We ran DFT (PBEsol) on AlLiSe2 (I-42d) (remark: without LO-TO splitting) and found that its top optical phonon is 375 cm-1.
We ran SevenNet-l3i5 (machine-learned potential) on Al5Co2CuPtRu (Cm) (-3% [010] uniaxial strain) and found that its volume is 14.0 Å³/atom.